orthorhombic TaKB₂O₆ (Cmc2₁) by GGA-PBEsol => formation energy -2.54 eV per atom
Ca15AgGe16N32 (I-4) by r²SCAN => formation energy -0.72 eV per atom
CsC9 (C2/m) by r²SCAN => formation energy -0.07 eV per atom
AgCuBeSiTe4 (I-4) by HSE06+D3 => formation energy -0.14 eV per atom
monoclinic Nb₁₁Ta₂Te₂₆ (C2/c) by r2SCAN+D4 => formation energy -0.51 eV per atom
monoclinic Zr₂GeO₆ (C2/c) by r²SCAN => formation energy -3.08 eV per atom
tetragonal ordered MoGe₁.₅Si₀.₅ (P4mm) by r²SCAN => formation energy -0.17 eV per atom
Y3Sc2Ga3O12 (Ia-3d) by GGA-PBEsol => formation energy -3.06 eV per atom
B82 InNi₂ by GGA-PBEsol => formation energy -0.04 eV per atom
triclinic Al₂BeMgSi₂N₆ (P1) by r2SCAN0 => formation energy -1.47 eV per atom
Zr2B3Bi (P-3m1) by r2SCAN+rVV10 => formation energy -0.85 eV per atom
orthorhombic TaZr₂Hf₃C₄N₂ (Pmma) by GGA-PBEsol => formation energy -1.28 eV per atom
cubic WZr₁₅N₁₆ (Im-3m) by r²SCAN => formation energy -1.81 eV per atom
orthorhombic GeIrO₄ (Cmmm) by r²SCAN => formation energy -1.28 eV per atom
trigonal GaBeCuSrSe₄ (P3₁) by r²SCAN => formation energy -1.06 eV per atom
monoclinic VNi₂₃Mg₁₂O₃₆ (Cm) by r2SCAN+U => formation energy -1.87 eV per atom
rhombohedral Sn₃Pb₇Au₃Pt₇Zr₆Sc₃Th (R3m) by r2SCAN+rVV10 => formation energy -0.87 eV per atom
orthorhombic InSc₃O₆ (Ibca) by r²SCAN => formation energy -3.33 eV per atom
triclinic Ca₂Sr₃Ba₃Na₂B₆N₁₂ (P-1) by HSE => formation energy -1.07 eV per atom
tetragonal GaZn₂V (P4/mmm) by r²SCAN => formation energy -0.18 eV per atom
trigonal SrBAsO₅ (P3₁) by r²SCAN => formation energy -2.40 eV per atom
monoclinic VTi₃₅Hf₁₁Si (Pm) by GGA-PBEsol => formation energy 0.01 eV per atom
monoclinic SbSe₂ (C2/m) by r2SCAN+rVV10 => formation energy -0.23 eV per atom
tetragonal Ni₆WGe (P4/mmm) by r²SCAN => formation energy -0.10 eV per atom
orthorhombic Re₂Mo₃W₃Si₁₆ (Pmmm) by r²SCAN => formation energy -0.36 eV per atom
monoclinic Ga₂GeSe₄ (P2₁) by r2SCAN+rVV10 => formation energy -0.51 eV per atom
tetragonal CrMn₃Co₄S₈ (P-4) by r2SCANh => formation energy -0.92 eV per atom
orthorhombic AlNd₃LaLiO₈ (Amm2) by r²SCAN => formation energy -3.44 eV per atom
tetragonal TaK₂NCl₄ (P4mm) by r2SCAN+rVV10 => formation energy -1.80 eV per atom
rhombohedral Al₂SmPrO₆ (R32) by r²SCAN => formation energy -3.58 eV per atom
monoclinic K₉BaOC₄N₈F (P2) by r²SCAN => formation energy -0.94 eV per atom
zircon-type VScO₄ by r²SCAN => formation energy -3.14 eV per atom